Crystal & Space group & Theory & N(E) within ~0.4 eV of E$_{F}$ [states/eV per atom] \\
\hline
Tl2TcCl6 & Fm-3m & SCAN & 0.833 \\